Calculated properties

[rev-vdW-DF2] Al(C2H5)Cl adsorbed on Al/Cu-terminated η2-CuAl(001) (axes b < c < a): r(Al–Cl) within the adsorbate = 2.33 Å